Computed values

rev-vdW-DF2 run on SiHCl₃* → SiCl₃* + H* over Si-terminated TaSi₂(101̄2) in the presence of 3.9 N(CH₃)₂ per nm², 1.53 nm² surface supercell (remark: this method missed its lab check on clean surfaces' barriers; the barrier may be too low, as DFT didn't follow the whole path) finished: Ea from the adsorbed reactant = 1.23 eV, transition-state energy referenced to the vapor-phase reactant = 0.88 eV
optB88-vdW//rev-vdW-DF2 run on reaction Cu(CH₃NC(CH₂)NCH₃)* → Cu* + CH₃NC(CH₂)NCH₃* on Al/Cu-terminated θ-CuAl₂(101) (remark: the same calculation in rev-vdW-DF2 missed its lab check; the saddle has no imaginary mode on a rigid slab) finished: Ea from the adsorbed reactant = 0.48 eV